Task: estimate the r2SCAN meta-GGA result for N substituting for C in Zr2CS MAX phase (P63/mmc) (1 in 8).
Answer: DOS within ~0.4 eV of E_F 0.269 states/eV per atom

Task: estimate the DFT (PBE) result for ZrTiSi2 (Pmn2_1).
Answer: DOS within ~0.4 eV of E_F 0.383 states/eV per atom

Task: estimate the DFT (PBE) result for a neutral S vacancy (next to 1 Fe, 2 Ni and 1 Sb) in FeNiSb2S2 (Pm) (24-atom cell).
Answer: DOS within ~0.4 eV of E_F 0.582 states/eV per atom, electron spin polarization in an energy window around E_F -10.71 %, total spin moment per cell 1.451 μB and maximum site-projected spin moment 1.334 μB

Q: What does DFT-LDA give for aluminum incorporated on the silicon sublattice (AlSi) (6-fold site) in Ni4GeSi3 (Amm2) (with 8.33% aluminum)?
A: The DOS within ~0.4 eV of E_F is 0.276 states/eV per atom.